Simulation summary

r2SCAN with HSE06 band edges + a polaron self-interaction correction gives Mg on Al's site in wurtzite AlN in P63mc (in the growth that favours it most, with chemical potentials relative to the elements of -0.85 eV for Mg and -2.23 eV for Al) (remark: not checked against measurements) a formation energy with Fermi level at valence band top (charge 0) of 2.16 eV.
DLPNO-CCSD(T)/CBS//B3LYP-D4 plus ωB97M-V/SMD solvation gives the reaction HF + In(OH)2(OIn(OH)2(H2O))(H2O) → InF(OH)2(H2O) + In(OH)3(H2O) in water (un-ionized molecules at 1 M in pure water, without explicit solvation) (remark: checked against only a few measurements; the continuum hydrates HF too weakly) a Gibbs energy of reaction at 25 °C of -9.9 kJ/mol.
RPBE on r2SCAN+rVV10 geometries gives a short-circuited IrAl(001)/Al0.67Sc0.33N(0001)/IrAl(001) capacitor with a wurtzite film and Ir-terminated electrodes (8-cation-layer monodomain film, minority cations ordered in zigzag chains, sharp interfaces, CsCl-structure IrAl electrodes strained to the film lattice) (remark: the same calculation in HSE06 missed its lab check; the electrode is strained by up to 5.7%) an electron barrier (interface that the polarization points away from) of 1.52 eV, an electron barrier (interface that the polarization points toward) of 1.11 eV, a hole barrier (interface that the polarization points away from) of 1.32 eV and a hole barrier (interface that the polarization points toward) of 1.73 eV.
B2GP-PLYP-D3(BJ)//ωB97X-D3(BJ) gives SOCl⁻ formation by electron attachment to gas-phase SO2Cl with loss of a neutral oxygen atom (remark: not checked against measurements; a ground state's spin is unsure) a thermochemical threshold energy at 0 K of 1.65 eV.
rev-vdW-DF2 predicts that Ir(111) with one top-layer Ir atom replaced by Ag has a height of Ag above the clean surface's top atoms of 0.43 Å, a displacement of Ag from the lattice site of 0.43 Å, a distance from Ag to the nearest Ir of 2.81 Å, a Bader charge of Ag of 0.12 e and a largest displacement of a host atom of 0.05 Å.
rev-vdW-DF2 on r2SCAN+rVV10 geometries gives one He atom in hydrogenated amorphous silicon carbon nitride (SiCN:H) with 39 at.% H (model composition Si36N22C28H54) (lowest-energy site in one cell, centered 2.45 Å from the nearest atom of the pristine glass, shortest contact He–H 2.53 Å) (remark: not checked against measurements; the glass is a bond-switching model) a solution energy (from the free gas, negative if bound) of -0.04 eV.
GGA-PBEsol predicts that the Σ3 (55-1)/(117)[1-10] ATGB in CsCl-type RuAl (remark: not checked against measurements) has a work of separation of 3.90 J/m².
rev-vdW-DF2 gives the reaction Al(CH3CH(CH2)CH3)3Br* + TiBr3* → Al(CH3CH(CH2)CH3)2Br* + Ti(CH3CH(CH2)CH3)Br3* on Al-terminated γ-TiAl(110) (remark: this method puts whole depositions too far uphill) a reaction energy (each species adsorbed separately) of -0.54 eV.
RPBE on rescaled r2SCAN geometries gives cleavage through a sheet of interstitial H in the (111) plane of Cu in Fm-3m (9.04 H per nm² or 1 per 2 primitive cells of the plane, neutral cell, cut between atomic planes 2.06 Å apart) (remark: not checked against measurements) a relaxed work of separation (both faces together) of 1.353 J/m².
transition-state theory on optB88-vdW//r2SCAN+rVV10 gives MoO2Br2 adsorbed on a full inhibitor layer of aniline (bound by aniline → C6H6N* + ½ H2; 2.6 per nm²) on bare Mo(110) (1.54 nm² cell) (remark: not checked against measurements; the adsorbed precursor has a lower state, perhaps behind a barrier; the inhibitors move aside, over an unknown barrier; with estimated vibrations) a Arrhenius activation energy of molecular desorption (400 °C) of 0.92 eV, a log10 of the rate constant of molecular desorption in s⁻¹ (250 °C) of 9.3, a log10 of the rate constant of molecular desorption in s⁻¹ (400 °C) of 11.3 and a log10 of the rate constant of molecular desorption in s⁻¹ (550 °C) of 12.5.
BEEF-vdW on rescaled rev-vdW-DF2 geometries gives W in place of one Ir atom 3.5 Å below the Si-terminated IrSi(011) surface (axes b < a < c) (remark: the same calculation in rev-vdW-DF2 missed its lab check on pure metals) a substitution energy (W taken from solid W, Ir returned to solid Ir) of 1.74 eV.
GGA-PBEsol gives V on Ga's site in zinc-blende GaAs in F-43m (neutral, 2 unpaired electrons) (remark: from a small supercell, whose images affect the defect strongly) a distance from V to As (the 4 nearest As) of 2.43 Å and a stretching force constant between V and As (the 4 nearest As) of 7.2 eV/Å².
ωB97M-V/C-PCM//B3LYP-D4 predicts that the aqueous cleavage of the Si-N bond of Si(OH)3-NH2 (a cluster model of silicon nitride) by water (helped by NH3) (3 further explicit waters, etchant at 1 mol/L, associative path) (remark: this method missed its lab check) has a Gibbs energy of the reactant complex relative to the separated reactants (25 °C) of 32.2 kJ/mol, a Gibbs energy of the first transition state relative to the separated reactants (Si-O forms and H transfer, 25 °C) of 53.7 kJ/mol, a Gibbs energy of the first intermediate relative to the separated reactants (adduct, 25 °C) of 29.0 kJ/mol, a Gibbs energy of the second intermediate relative to the separated reactants (adduct, 25 °C) of 0.9 kJ/mol, a Gibbs energy of the third transition state relative to the separated reactants (Si-N breaks, 25 °C) of 8.9 kJ/mol and a Gibbs energy of the product complex relative to the separated reactants (25 °C) of -38.5 kJ/mol.
r2SCAN+rVV10 gives WF6 adsorbed on a full inhibitor layer of acetic acid (bound by AcOH + OH* → C2H3O2* + H2O; 5.4 per nm²) on amorphous Al2O3 with 7.2 OH per nm² (1.11 nm² cell) (remark: one patch of a glass that a learned potential made; the reference layer relaxed to a lower form; the slab has a lower form) a shortest distance from the molecule's W to an inhibitor's O of 2.22 Å, a height of the precursor's W above the undisturbed layer's top heavy atom of 1.4 Å and a net Bader charge of the adsorbed molecule of -0.18 e.
RPBE//r2SCAN+rVV10 predicts that H2O adsorbed on a full inhibitor layer of (dimethylamino)trimethylsilane (bound by SiMe3(NMe2) → SiC5H14N* + ½ H2; 1.9 per nm²) on bare Ru(0001) (1.57 nm² cell) (remark: r2SCAN+rVV10 missed its lab check on layers' densities and losses) has a molecular adsorption energy (negative if bound) of 0.24 eV.
r²SCAN gives an O atom (bonded to 3 In; 3.98 Å from the defect) at an O vacancy holding two H (charge +2; as one H on metal and a hydroxyl; the missing O was bonded to 2 In and 1 Ga; nearest metals Ga at 1.8 Å, In at 2.3 Å, In at 2.4 Å, Ga at 3.2 Å and In at 3.4 Å) in InGaZnO4 in a low-density amorphous state at 5.24 g/cm³ (remark: such values missed their lab check; a learned potential made the glass) a quadrupole coupling C_Q of ¹⁷O of 5.64 MHz and a field-gradient asymmetry η of 0.47.
r²SCAN gives a defect pair of F at the O position and S at the O position in monoclinic HfO2 (net charge +1, at the O lattice position having 3 Hf atoms 2.04 to 2.14 Å away) (remark: such values missed their lab check) an initial-state O 1s binding-energy shift from the perfect crystal (one atom 2.4 Å from the defect's centre) of 0.30 eV, an initial-state O 1s binding-energy shift from the perfect crystal (one atom 2.6 Å from the defect's centre) of 0.19 eV, an initial-state O 1s binding-energy shift from the perfect crystal (one atom 2.8 Å from the defect's centre) of 0.14 eV, an initial-state O 1s binding-energy shift from the perfect crystal (one atom 2.9 Å from the defect's centre) of 0.51 eV, an initial-state O 1s binding-energy shift from the perfect crystal (one atom 3.3 Å from the defect's centre) of 0.27 eV and an initial-state O 1s binding-energy shift from the perfect crystal (one atom 3.5 Å from the defect's centre) of 0.35 eV.
GGA-PBEsol gives the Σ59 (553)[1-10] symmetric tilt grain boundary in diamond-cubic C (remark: from thin grains and few k-points, so it can be tenths of an eV off) a highest occupied level relative to the bulk valence band maximum of -0.23 eV and a lowest empty level relative to the bulk conduction band minimum of -0.17 eV.
harmonic transition-state theory on r2SCAN+rVV10//rev-vdW-DF2 predicts that CH3CH* dissociation to CH3C* + H* on the NiAl(110) surface exposing both Al and Ni (remark: the same calculation in rev-vdW-DF2 missed its lab check on barriers) has a log10 of the forward rate constant in s⁻¹ (200 °C) of 10.8, a log10 of the forward rate constant in s⁻¹ (300 °C) of 11.3, a log10 of the forward rate constant in s⁻¹ (400 °C) of 11.6 and a log10 of the backward rate constant in s⁻¹ (300 °C, per site at unit coverages) of 6.3.
HSE06-D3(BJ)//r2SCAN+rVV10 predicts that acetic acid adsorbed on native oxide of Co metal (wurtzite CoO(0001) model, 5.7 bridging OH groups per nm²) (1.40 nm² supercell) (remark: not checked against measurements) has a molecular adsorption energy (negative if bound) of -0.80 eV.
GGA-PBEsol gives Al-doped wurtzite Ga0.75Sc0.25N with Al on 33.3% of cation sites (zero stress, one Ga20Al16Sc12N48 special quasirandom structure (SQS)) (remark: not checked against measurements) a static permittivity perpendicular to c (at fixed strain) of 10.35 and a static permittivity along c (at fixed strain) of 13.08.
r2SCAN-D4//ωB97X-D3(BJ) gives the gas-phase dissociation tBu → Me2C=CH2 + H (parent molecule: tert-butyl radical) (remark: not checked against measurements) a bond dissociation energy at 0 K of 1.75 eV.
binary-encounter-Bethe (BEB) theory on Hartree-Fock orbitals with an ωB97M-V threshold gives gaseous MeNHNH2 (name: methylhydrazine) (remark: not checked against measurements) an electron energy at the peak of the ionization cross section of 80 eV.
r2SCAN+rVV10 gives the etch step CH2F2(g) → CH2F (on 1 O and 1 Ti) + F (on 1 Ti) (CH2F2 breaking its C-F bond) on bare anatase TiO2(101) slab (1.16 nm² surface cell) (remark: not checked against measurements) an activation barrier (from the adsorbed state) of 1.29 eV, a transition-state energy (relative to the separated reactants) of 0.70 eV, a reverse barrier of 2.09 eV and an overall barrier (largest rise from any state to a later one) of 1.29 eV.